Crystal, Symmetry, Case, Method, Remark, Surface energy σ [J/m^2]
Ga2TeS2, Cc, (111) surface, r²SCAN+rVV10, -, 0.5
SnIn₄Se₈, "P4̄, No. 81", (112) face, r²SCAN+rVV10, -, 0.6
Hf₆ON, "R3̄, No. 148", (21̄1̄3) face, DFT (r2SCAN), -, 2.0
GaAg₂Te₃, "Imm2, No. 44", (100) face, r²SCAN+rVV10, -, 0.3
ZrLi₂O₃, "C2/m, No. 12", (001) face, DFT (r2SCAN), may be polar, 2.6
ZnMg₂S₃, "Cmc2₁, No. 36", (100) face, r²SCAN+rVV10, -, 0.7
InO, "I4/mmm, No. 139", (213) face, DFT (r2SCAN), -, 0.9
CaSi₇N₁₀, "Pc, No. 7", (001) face, r²SCAN+rVV10, may be polar, 2.6
A15 V₃Si, "Pm3̄n, No. 223", (211) face, DFT (r2SCAN), -, 2.5
CuAg₂SbTe₄, "I4̄2m, No. 121", "(112) face, a different cut", DFT (r2SCAN), -, 0.3
Mn3Rh13, Amm2, (122) surface, DFT (r2SCAN), -, 2.3
Ga₁₂BaO₁₉, "P6₃/mmc, No. 194", (101̄3) face, r²SCAN+rVV10, may be polar, 2.1
Ru₂TiSc, "Fm3̄m, No. 225", (331) face, DFT (r2SCAN), -, 2.5
PrSr₂SbO₆, "Fm3̄m, No. 225", (210) face, DFT (r2SCAN), perhaps lowered by a distortion, 1.1
Sc₂SrO₂, "I4/mmm, No. 139", (105) face, r²SCAN+rVV10, perhaps lowered by a distortion, 0.8
perovskite CoTmO₃, -, "(121) face, treated as non-magnetic", r²SCAN+U, -, 1.9
Ti8ON3, P2/m, (10-1) surface, DFT (r2SCAN), -, 2.4
AlAg₂BSe₄, "I4̄, No. 82", (101) face, r²SCAN+rVV10, -, 0.4
double perovskite UMgSr₂O₆, -, (102̄) face, DFT (r2SCAN), perhaps lowered by a distortion, 1.1
Cu₂O₃, "R3̄c, No. 167", (101̄4) face, r²SCAN+U, -, 0.8
AlY₂Ge₃, "Pnma, No. 62", (101) face, DFT (r2SCAN), -, 0.9
Ca₄S₃, "I4̄3d, No. 220", (321) face, r²SCAN+rVV10, perhaps lowered by a distortion, 0.3
ScMn₂O₅, "Cmcm, No. 63", (100) face, DFT (r2SCAN), -, 0.8
Hf3Al2, P42/mnm, (102) surface, DFT (r2SCAN), -, 2.1
WY₃O₇, "C222₁, No. 20", (110) face, DFT (r2SCAN), -, 1.1
YZnPO, R-3m, (0001) surface, DFT (r2SCAN), -, 0.5
argyrodite-type Ag₈SiS₆, "Pna2₁, No. 33", (010) face, DFT (r2SCAN), perhaps lowered by a distortion, 0.3
SrS₃, "Aea2, No. 41", (031) face, r²SCAN+rVV10, -, 0.6
C36 Laves phase Ni₂Mg, -, (0001) face, r²SCAN+rVV10, -, 2.1
CoAgO₂, "P6₃/mmc, No. 194", "(101̄1) face, treated as non-magnetic", r²SCAN+U, may be polar, 1.5
AlIr₄Sc₃, "Pmmm, No. 47", (001) face, DFT (r2SCAN), -, 2.1
La2CuInS5, Pnma, (102) surface, DFT (r2SCAN), -, 0.8